First-principles data

Crystal; Space group; Method; Shortest Ru–Al distance [Å]; Shortest Cr–Ru distance [Å]
Al4 Cr1 Ru5; No. 123; r²SCAN; 2.55; 2.57